Calculated properties

compound; symmetry; system; method; remark; result
hydrogen-terminated Si(001)-2×1 surface with one phosphorus atom just beneath the reaction site; -; "reaction PH3(g) + H* → PH2* + H2(g) (exchange with a surface group; the two bonds swap partners) at a surface Si atom, 2.36 nm² slab cell"; r²SCAN+rVV10; -; "P-Si distance at the transition state (a bond that the reaction forms) 2.43 Å; H-H distance at the transition state (a bond that the reaction forms) 1.14 Å; P-H distance at the transition state (a bond that the reaction breaks) 1.63 Å; Si-H distance at the transition state (a bond that the reaction breaks) 1.77 Å; lower bound on the transition state's imaginary frequency 1365 cm-1"
amorphous multicomponent oxide with In, Ga and Zn cations in a mole ratio of 1:1:4; -; "O atom (neighbours Zn at 2.05 Å (which has 5 O), Zn at 2.05 Å (4 O), In at 2.15 Å (5 O), In at 2.22 Å (4 O); 2.39 Å from the defect) at an O vacancy (charge +1; the missing O was bonded to 2 In and 2 Zn; nearest metals In at 1.7 Å, Zn at 2.0 Å, Zn at 2.3 Å, Ga at 3.0 Å and In at 3.1 Å)"; LAK on r²SCAN geometries; "not checked against measurements; a learned potential made the glass; this form is never the stable one in HSE06"; "isotropic ¹⁷O hyperfine coupling -40.2 MHz; principal ¹⁷O hyperfine value (smallest in size) -29.6 MHz; principal ¹⁷O hyperfine value (middle in size) -29.8 MHz; principal ¹⁷O hyperfine value (largest in size) -61.3 MHz"
splitting of Rh(CH2CHCH2)(CO)2* into Rh(CH2CHCH2)(CO)* + CO* on the mixed aluminum/rhodium-terminated RhAl(110) surface; -; -; rev-vdW-DF2; -; "Rh-C distance in the transition state (breaking bond) 2.88 Å; magnitude of the transition state's imaginary frequency (rigid slab) 53 cm-1; net Bader charge on the adsorbate in the transition state -0.69 e; zero-point correction to the forward barrier -0.01 eV"
unsupported (0001) slab of corundum-type α-Ga2O3 (space group R-3c) containing 4 cation layers; -; indices based on a 5.0 × 5.0 × 13.4 Å unit cell, bare surfaces; r²SCAN+rVV10; this method missed its lab check; "change from the bulk in the spacing between cation layers 1 and 2 (counted from the surface, mean of both faces) -19.7 %; change from the bulk in the spacing between cation layers 2 and 3 (counted from the surface, mean of both faces) 5.5 %"
Rh/Rh(111), single adatom at an A-type step with alternating Rh and Ge edge atoms; -; -; RPBE; "the adatom is metastable, as it's lower once it enters or rearranges the surface; the added element's arrangement is assumed"; energy at the step's foot relative to the terrace -1.053 eV
hydroxylated rutile SnO2(110) (4.7 terminal OH nm⁻², 4.7 bridging OH nm⁻²); -; reaction O-H* + Sn(NMe2)4 → O-Sn(NMe2)3* + HNMe2 (first ligand exchange), 1.29 nm² slab cell; HSE06-D3(BJ)//r²SCAN+rVV10; "not checked against measurements; sensitive to the slab's thickness"; adsorption energy before reaction (negative if bound) -1.13 eV
the gas-phase dissociation C2F5Cl⁻ (much stretched) → CF2Cl⁻ + CF3; -; parent molecule: chloropentafluoroethane; ωB97M-V//ωB97X-D3(BJ); not checked against measurements; dissociation energy at 0 K 2.54 eV
elementary step SiCl3I* → SiCl2I* + Cl* on the Si-terminated (210) surface of HfSi (cell with b < c < a); -; -; rev-vdW-DF2; "not checked against measurements; an adsorbate has partly split"; reaction energy (each species adsorbed separately) -1.06 eV
low-density amorphous InGaZnO4 (5.24 g/cm³); -; "O atom (bonded to 2 Ga and 1 Zn; 3.14 Å from the defect) at an O vacancy holding one H (charge -1; as H on metal; the missing O was bonded to 2 In, 1 Ga and 1 Zn; nearest metals Zn at 1.8 Å, Ga at 1.9 Å, In at 2.0 Å, In at 2.6 Å and In at 3.8 Å)"; r2SCAN meta-GGA; "such values missed their lab check; a learned potential made the glass; it may ionize in a larger cell; metals trap two of the electrons, and in HSE06 such forms are almost never as stable as charge +1"; "quadrupole coupling C_Q of ¹⁷O 4.94 MHz; field-gradient asymmetry η 0.39"
perovskite SrTiO3 with 1 La for Sr and 1 Al for Ti in 4 formula units; -; lowest arrangement found, (111) film at -2% biaxial strain, space group P1; HSE06 on r²SCAN+rVV10 geometries; "not checked against measurements; for one orientation of the dopants"; calculated band gap 3.56 eV
CH3CH2I adsorbed on Ir(111); -; -; detailed balance with unit sticking on rev-vdW-DF2; this method missed its lab check on binding energies; "log10 of the desorption rate constant in s⁻¹ (200 °C) 4.3; log10 of the desorption rate constant in s⁻¹ (300 °C) 6.4; log10 of the desorption rate constant in s⁻¹ (400 °C) 7.8"
InPd2Hf2; P4/mbm; structure optimized with r2SCAN; PBEsol + Boltzmann transport with a constant mean free path; "the same calculation in r2SCAN missed its lab check; so anisotropic that a polycrystal's value can lie far from the mean"; "ordinary weak-field Hall coefficient at 295 K (negative if electron-like) (field along a) 0.420 ×10⁻¹⁰ m³/C; ordinary weak-field Hall coefficient at 295 K (negative if electron-like) (field along c) 4.93 ×10⁻¹⁰ m³/C; ordinary weak-field Hall coefficient at 295 K (negative if electron-like) (averaged over directions) 1.92 ×10⁻¹⁰ m³/C"
one antimony atom on free-standing monolayer 1H-TaS2 with one tantalum vacancy; -; -; rev-vdW-DF2; "not checked against measurements; a trap on the path costs more to leave; leaving the opening costs more"; barrier to pass through the sheet from where it lands 0.97 eV
reaction Ir(acac)(CO)2* + H* → Ir(CO)2* + Hacac* on Al/Ir-terminated IrAl(110); -; Hacac: acetylacetone (enol), acac: acetylacetonate; optB88-vdW//rev-vdW-DF2; "the same calculation in rev-vdW-DF2 missed its lab check; the saddle is only one stage's, and another may be higher; DFT didn't follow the whole path"; activation barrier from the separately adsorbed reactants 1.46 eV
the aqueous conversion of [TiF(OH)4(H2O)]⁻ (octahedral, singlet) to [TiF(OH)4]⁻ (trigonal bipyramidal, singlet); -; balanced by liquid water; ωB97M-V/SMD//B3LYP-D4 with 12 explicit outer waters and a learned potential's vibrations; "not checked against measurements; unsure by about 10 kJ/mol"; standard Gibbs energy change at 25 °C 9.0 kJ/mol
splitting of NH2NH* into NH2* + NH* on the mixed hafnium/nitrogen-terminated HfN(100) surface; -; -; harmonic transition-state theory on optB88-vdW//rev-vdW-DF2; "the same calculation in rev-vdW-DF2 missed its lab check on barriers; the program warned about an electronic state"; "log10 of the forward rate constant in s⁻¹ (200 °C) 7.9; log10 of the forward rate constant in s⁻¹ (300 °C) 8.9; log10 of the forward rate constant in s⁻¹ (400 °C) 9.6; log10 of the backward rate constant in s⁻¹ (300 °C, per site at unit coverages) -5.5"
silica; -; O recoil, α-quartz phase, one run, 15.7 eV primary knock-on atom with 2 bonds to Si, 180 atoms, T = 0 K, initial velocity along [0.1 0.09 -0.19 1] at 54° to one of its bond vectors, aimed 1.3 Å off the Si atom 1.0 Å ahead; r2SCAN meta-GGA; not checked against measurements; potential energy over the perfect crystal's (at the trajectory's highest frame) 13.08 eV
extra O atom at an interstitial site near the amorphous SiO2/amorphous InGaZnO4 interface; -; 6.2 Å inside amorphous InGaZnO4 from interface 2, coordinated by 1 In, 1 O and 1 Zn in the +2 charge state and by 2 Ga, 1 In and 1 Zn in the -2 state; HISS; "one site in one model; includes a wider rearrangement of the stack; the defect moves or rebonds away from this site; not converged with the cell's size; its depth differs with its charge; the same calculation in HSE06 missed its lab check"; effective correlation energy U (charge -1) -1.26 eV
interstitial O near the interface of SiO2 on Si3N4; -; 0.5 Å into the amorphous Si3N4 from interface 1, bonded to 2 Si at charge +1, bonded to 2 Si at charge -2; HSE06 hybrid DFT; "one site in one model; the defect moves or rebonds away from this site; its depth differs with its charge; this method missed its lab check"; "transition level above valence band of amorphous Si3N4 (0/-1) 1.64 eV; transition level below conduction band of amorphous Si3N4 (0/-1) 2.81 eV; transition level above valence band of amorphous SiO2 (0/-1) 4.06 eV; transition level below conduction band of amorphous SiO2 (0/-1) 3.42 eV; transition level above valence band of amorphous Si3N4 (-1/-2) 1.84 eV; transition level below conduction band of amorphous Si3N4 (-1/-2) 2.60 eV"
gas-phase dissociative electron attachment e⁻ + AlH(SMe) → Al(SMe) + H⁻; -; -; PBE0-D3(BJ)//ωB97X-D3(BJ); not checked against measurements; thermochemical threshold energy at 0 K 1.25 eV
Al(CH3)2(ads) on θ-CuAl2(001) (Al-term., 10.9 N/nm² preadsorbed); -; simulation cell of 1.46 nm² in the surface plane; rev-vdW-DF2; "the surface itself rearranges; may include a further rebuilding of the surface"; "net Bader charge on the adsorbate 0.81 e; work function change on adsorption 0.13 eV; highest harmonic wavenumber of the adsorbate 3018 cm-1"
bulk antipolar orthorhombic (Pbca) HfO2; -; -; LDA on r²SCAN+rVV10 geometries; not checked against measurements; energy relative to the bulk monoclinic (P21/c) phase 28.9 meV per cation
gas-phase dissociation AlMe2(OPh)⁺ → AlMe2 + OPh⁺; -; -; ωB97M-V//ωB97X-D3(BJ); not checked against measurements; dissociation energy at 0 K 5.22 eV
antiperovskite PbLa3C; -; structure optimized with r2SCAN; DFT (PBEsol); -; mean Fermi velocity 4.07 ×10⁵ m/s